First-principles data

A 2D form of monoclinic ordered Hf$_{0.5}$Ti$_{0.5}$Se$_{1.5}$Te$_{0.5}$ in No. 6 (2L) was studied in r²SCAN, where its calculated electronic band gap equals 0.0 eV. Within PBEsol, a Mg substitutional on Ag (site 5 of 5) in tetragonal Ag$_4$Cu in No. 123 (x_Mg = 6.25%) (remark: doubtful: differences from other cells or methods may come from unequal k-meshes, smearings or other settings) is found to have a density of states within about 0.4 eV of the Fermi energy of 0.273 states/eV per atom. A Bi substitutional on Nb (4-fold site) in orthorhombic Nb$_5$Si$_3$ (pentaniobium trisilicide) in No. 69 (1 in every 20 substituted) was studied in r²SCAN, where its substitutional energy equals 5.9 eV. Within r²SCAN+D3(BJ), SbAt3 in R-3 is found to have an elastic modulus C$_{33}$ of 20.09 GPa, an elastic modulus C$_{44}$ of 5.91 GPa and a Voigt-Reuss-Hill Poisson ratio ν$_{VRH}$ of 0.260. Within HSE06, a slab cut parallel to the (110) plane of BaZn (approx. thickness 11 Å, La instead of the outermost Ba) is found to have a work function φ of 3.1 eV. Strontium incorporated on the potassium sublattice (SrK) (next to 3 Bi and 6 K) in RbK2Bi in P-6m2 (1 in 12) was studied in MS1 (remark: doubtful: the moment doesn't fit the electron count, so bands are partly filled on this k-mesh), where its net magnetic moment of the simulation cell (spin only) equals 0.750 μB and its maximum atom-resolved spin moment equals 0.047 μB. A neutral As-site vacancy (site 1 of 2) in tetragonal YScAs$_2$O$_8$ in No. 119 (36-atom supercell) was studied in LDA, where its net magnetic moment of the simulation cell (spin only) equals 5 μB and its maximum atom-resolved spin moment equals 1.165 μB. Within r²SCAN, a neutral N vacancy (site 4 of 4) in V2W3CN4 in P3m1 (40-atom cell) is found to have a density of states within about 0.4 eV of the Fermi energy of 0.294 states/eV per atom.